HSE gives C4N2H12Br (space group P21/c) a calculated energy gap of 6.17 eV.
r²SCAN gives Co6 Ni6 Pd1 Pt3 (space group Fmm2) an average distance between Pd and its 12 nearest neighbours of 2.571 Å.
r²SCAN predicts that Cd1 Mg1 Te2 (11-20) (space group R3m) (4.6 Å film) has a calculated energy gap of 2.85 eV.
MS-B86bl predicts that Pt1 Ti5 (space group Cmmm) (remark: doubtful: it includes the strain energy of another functional's geometry) has an E_f of -0.37 eV per atom.
r²SCAN gives a substitutional calcium impurity at the yttrium site in Cu2 O2 Sc1 Se2 Y1 (space group P4mm) (1 in 4) a lattice constant a of 3.794 Å, a unit-cell parameter c of 8.790 Å, an average distance from the dopant site to its 4 nearest neighbors of 2.305 Å and a volumetric strain based on volume per atom of 1.476 %.
r²SCAN predicts that a substitutional oxygen impurity at the carbon site (next to 3 Hf and 3 W) in C5 Hf2 Nb2 W1 (space group R3m) (1 in 20) has a DOS near EF (about ±0.4 eV) of 0.277 states/eV per atom.
HSE predicts that a neutral C interstitial in Hf3C2Sb (space group P63/mmc) (36-atom cell, from the pure elements) (remark: doubtful: it includes the strain energy of another functional's geometry) has a formation energy E_f of 2.06 eV.
GGA-PBEsol predicts that Cu3 Nb2 O8 (010) (space group P-1) (9.6 Å film) (remark: not the ground state) has a largest atomic spin magnetic moment of 0.559 μ_B.